Y₃WB₇ (No. 63) / r2SCAN / colour CIELAB (L*): 71 / colour CIELAB (a*): -1 / colour CIELAB (b*): 2 / colour CIELAB (C*): 2
BaPd₃Sb (No. 74) / r2SCAN / colour CIELAB (L*): 75 / colour CIELAB (a*): 5 / colour CIELAB (b*): -2 / colour CIELAB (C*): 5
Mg₆GaAl₂ (No. 15) / r2SCAN / colour CIELAB (L*): 94 / colour CIELAB (a*): 0.00 / colour CIELAB (b*): 0.00 / colour CIELAB (C*): 0.00
CaPd2Au5 (Pbam) / r2SCAN / colour CIELAB (L*): 79 / colour CIELAB (a*): 1 / colour CIELAB (b*): 6 / colour CIELAB (C*): 6
AgTaS₃ (No. 63) / r2SCAN / colour CIELAB (L*): 66 / colour CIELAB (a*): 0.00 / colour CIELAB (b*): -2 / colour CIELAB (C*): 2
CaAg₂Au₉ (No. 166) / r2SCAN / colour CIELAB (L*): 83 / colour CIELAB (a*): 3 / colour CIELAB (b*): 12 / colour CIELAB (C*): 12
ZrV6Ge6 (P6/mmm) / r2SCAN / colour CIELAB (L*): 75 / colour CIELAB (a*): 1 / colour CIELAB (b*): 3 / colour CIELAB (C*): 3
YIr₆Ge₃Si (No. 187) / r2SCAN / colour CIELAB (L*): 75 / colour CIELAB (a*): 1 / colour CIELAB (b*): 2 / colour CIELAB (C*): 2
Y₂Pt₂Al (No. 71) / r2SCAN / colour CIELAB (L*): 79 / colour CIELAB (a*): 0.00 / colour CIELAB (b*): 16 / colour CIELAB (C*): 16
SrAgSb (No. 189) / r2SCAN+rVV10 / colour CIELAB (L*): 74 / colour CIELAB (a*): -5 / colour CIELAB (b*): -2 / colour CIELAB (C*): 5
PdPt₂Se₄ (No. 227) / r2SCAN / colour CIELAB (L*): 79 / colour CIELAB (a*): -4 / colour CIELAB (b*): 11 / colour CIELAB (C*): 12
NbVSe₄ (No. 187) / r2SCAN+rVV10 / colour CIELAB (L*): 65 / colour CIELAB (a*): 4 / colour CIELAB (b*): -3 / colour CIELAB (C*): 5
LaCuSbO (P4/nmm) / r2SCAN / colour CIELAB (L*): 55 / colour CIELAB (a*): -3 / colour CIELAB (b*): -18 / colour CIELAB (C*): 18
BaIrCuAl₅ (No. 44) / r2SCAN / colour CIELAB (L*): 79 / colour CIELAB (a*): 4 / colour CIELAB (b*): 3 / colour CIELAB (C*): 5
Ca₂ZnSn₂ (No. 12) / r2SCAN / colour CIELAB (L*): 78 / colour CIELAB (a*): 1 / colour CIELAB (b*): -3 / colour CIELAB (C*): 3
SrLaNi₈B₂ (No. 191) / r2SCAN / colour CIELAB (L*): 81 / colour CIELAB (a*): -4 / colour CIELAB (b*): 7 / colour CIELAB (C*): 8
Sr₃Ni₄Sn₄ (No. 71) / r2SCAN / colour CIELAB (L*): 76 / colour CIELAB (a*): -2 / colour CIELAB (b*): 10 / colour CIELAB (C*): 10
Pd8AlBi2 (C2/m) / r2SCAN / colour CIELAB (L*): 82 / colour CIELAB (a*): 0.00 / colour CIELAB (b*): 5 / colour CIELAB (C*): 5
CaLaRh₂Al (No. 44) / r2SCAN / colour CIELAB (L*): 74 / colour CIELAB (a*): 2 / colour CIELAB (b*): -1 / colour CIELAB (C*): 2
VFe2Zn (P4/mmm) / r2SCAN / colour CIELAB (L*): 82 / colour CIELAB (a*): 0.00 / colour CIELAB (b*): 4 / colour CIELAB (C*): 4
Sc2Mg3Al3 (P-6m2) / r2SCAN / colour CIELAB (L*): 82 / colour CIELAB (a*): -1 / colour CIELAB (b*): 5 / colour CIELAB (C*): 5
Ba₂Pt₆SnSb (No. 12) / r2SCAN / colour CIELAB (L*): 79 / colour CIELAB (a*): 0.00 / colour CIELAB (b*): 2 / colour CIELAB (C*): 2
La₃Ag₄Si₄ (No. 71) / r2SCAN / colour CIELAB (L*): 73 / colour CIELAB (a*): 1 / colour CIELAB (b*): 2 / colour CIELAB (C*): 2
CdSnBi₂ (No. 122) / r2SCAN+rVV10 / colour CIELAB (L*): 70 / colour CIELAB (a*): -3 / colour CIELAB (b*): 0.00 / colour CIELAB (C*): 3